DFT results

crystal & symmetry & method & result \\
\hline
PuAmO$_3$ & Pnma, #62 & r²SCAN+U & mean atomic volume 15.6 Å³ per atom \\
Rb4YNp3O12 & Im-3m & r2SCAN & ΔE$_{hull}$ 20 meV per atom; atomisation energy per atom 5.68 eV/atom; theoretical density 6.97 g cm⁻³; E$_{form}$ (SOC) -3.003 eV/atom \\
C14H15N3 & Cc & r²SCAN + SOC & hole-band spin splitting 0.00 meV; conduction-band spin splitting Δ$_c$ 0.00 meV \\
CsCuF$_6$ & R$\bar{3}$m, #166 & r2SCAN & ⟨q$_{Bader}$⟩(Cs) 0.99 e; ⟨q$_{Bader}$⟩(Cu) 1.93 e; ⟨q$_{Bader}$⟩(F) -0.49 e \\